First-principles data

According to GGA-PBEsol, InGa5P6 (space group P31m) has a bulk modulus B of 81 GPa.

At the GGA-PBEsol level, IrRu5CrTi (space group Amm2) shows a bulk modulus B of 299 GPa.

At the PET-MAD-S 1.6 (machine-learned potential) level, InAsSSe3 (space group P1) shows a bulk modulus B of 18 GPa.

At the GGA-PBEsol level, Mg5SrSb4 (space group P-3m1) shows a bulk modulus B of 43 GPa.

According to HSE, PdTi2Si2 (space group Immm) has a bulk modulus B of 170 GPa.

According to PET-MAD-S 1.6 (machine-learned potential), W3Te4 (space group P63/m) has a bulk modulus B of 61 GPa.

According to GGA-PBEsol, In3Nb (space group I4/mmm) has a bulk modulus B of 105 GPa.

According to r²SCAN, CuZr2Sb3 (space group P-4m2) has a bulk modulus B of 97 GPa.

At the rVV10 level, Pt2TiS2Se4 (space group Cm) shows a bulk modulus B of 43 GPa.

At the EAM (force field) level, Cu3Ta (space group Pm-3m) shows a bulk modulus B of 178 GPa.

At the GGA-PBEsol level, NbTa6 (space group R-3) shows a bulk modulus B of 205 GPa.

According to GGA-PBEsol, Mg2BeZnS4 (space group R3m) has a bulk modulus B of 69 GPa.

At the GGA-PBEsol level, Al2La2Ca (space group Cmmm) shows a bulk modulus B of 31 GPa.

At the PET-OMAD-S (machine-learned potential) level, Hg8SSe7 (space group P3m1) shows a bulk modulus B of 50 GPa.

According to SevenNet-0+D3(BJ) (machine-learned potential), Mg4Cd2SOTe4 (space group C2) has a bulk modulus B of 45 GPa.

According to GGA-PBEsol, Al2CuV (space group P4/mmm) has a bulk modulus B of 144 GPa.

According to HISS, Ga4CO4 (space group I-4) has a bulk modulus B of 127 GPa.

At the GAM level, AlGaCuNi (space group F-43m) shows a bulk modulus B of 133 GPa.

At the r²SCAN level, AlLa (space group Pm-3m) shows a bulk modulus B of 52 GPa.

According to GGA-PBEsol, WC-type VN has a bulk modulus B of 363 GPa. When VN (B1, Fm-3m) is measured, the bulk modulus is 268 GPa (film on MgO substrate, may not reflect bulk value).

At the GGA-PBEsol level, BiSrRb (space group P4/nmm) shows a bulk modulus B of 15 GPa.

At the PET-MAD-S 1.6 (machine-learned potential) level, Zn6HgCdTe8 (space group P3m1) shows a bulk modulus B of 44 GPa.

At the GGA-PBEsol level, Zn2GeSiAs4 (space group I-42m) shows a bulk modulus B of 71 GPa.

At the GGA-PBEsol level, Au2Mg2Cs2SeS3 (space group Cm) shows a bulk modulus B of 24 GPa.